Computed values

formula  symmetry  functional  remark  E_f [eV per atom]
trigonal GaAlNSb  P3m1  HSE  -  -0.34
monoclinic Ta2S5  C2/c  vdW-DF3-opt2  doubtful: it includes the strain energy of another functional's geometry  -0.93
cubic CoPt3Si8  Pm-3m  DFT-LDA  -  -0.55
rhombohedral Co4AsP3SeS3  R3  HSE  -  -0.52
tetragonal Mn2FeAl  P4/mmm  AM05  -  -0.08
orthorhombic Ga3AlAs2Sb2  Pmm2  LDA+SOC  -  -0.21
SrPb4Se5  Immm  HSE  -  -0.94
monoclinic Ca2Li3Ga  Cm  HSE  -  -0.15